DFT results

LDA run on YAgPd4Bi2 (P4/mmm) (remark: doubtful: it includes the strain energy of another functional's geometry) finished: mixing energy relative to YPd₂Bi and AgPd₂Bi in the P4/mmm structure = -17.52 meV/atom
r²SCAN run on alpha-CuI₂O₆, Cr_Cu, sublattice concentration 1/4 finished: theoretical largest gap near E_F = 0.750 eV, theoretical occupied-unoccupied gap = 0.000 eV
PBEsol run on InGa3N3As (Cm), (010) surface, 8.7 Å film finished: electron affinity = 4.69 eV
MACE-MPA-0 (machine-learned potential) run on TaIrZn₂ (F4̄3m), Cu_Zn (next to 4 Ir and 4 Zn), sublattice concentration 1/16 finished: substitutional energy = 0.24 eV
LDA run on MoRh2Co (I4/mmm), (100) surface, 7.5 Å film finished: work function φ = 4.69 eV
PET-MAD-S 1.6 (machine-learned potential) run on Ba₂Pd₄AuSb₃ (P4̄m2), Vac_Pd[0] (site 1 of 3), relative to the pure elements, supercell of 30 atoms finished: defect formation enthalpy ΔH_f = 1.06 eV
r2SCAN+SOC run on Nb₂Ru (101̄0) surface (P3̄m1), film 15.6 angstroms in thickness finished: mean density of states in a window of roughly ±0.2 eV centred on E_F = 0.664 states/eV per atom
vdW-DF run on LaZrGe (P4/nmm), Laᵢ[0], 24-atom simulation cell finished: mean density of states in a window of roughly ±0.4 eV centred on E_F = 0.949 states/eV per atom
PBEsol run on Hg₂Zn₃Se₂Te₃ (112̄0) surface (R3m), film 8.6 angstroms in thickness finished: electron affinity = 4.25 eV
PBEsol run on NaBTiO4 (I-4) finished: lowest optical-branch frequency at the BZ center (negative for an imaginary mode) = 122.3 cm-1
r²SCAN run on α-CdP₂, Mn_P (site 2 of 2), sublattice concentration 1/16 finished: substitutional energy = 2.07 eV
HSE06 run on Mg₃Y₃Zn₂Al (101̄0) surface (P6̄2m), film 13.1 angstroms in thickness (remark: doubtful: it includes the strain energy of another functional's geometry) finished: specific surface energy = 1.30 J/m^2